DFT results

HISS run on ordered Sn0.1875Ge0.4375Si0.375 [Cm, #8], phosphorus dopant on a germanium site (P_Ge) (site 2 of 7), substitution level 1/14 (remark: doubtful) finished: DOS within ~0.4 eV of EF = 0.136 states/eV per atom